Compound	System	Method	Remark	¹⁷O quadrupole coupling constant (C_Q) [MHz]
amorphous InGaZnO_x (In/Ga/Zn molar ratio 2/1/2)	O atom (bonded to 2 In and 1 Zn at 1.92 to 2.13 Å), defect-free, quenched sample 6	r2SCAN with semicore states	such values missed their lab check; a learned potential made the glass	2.85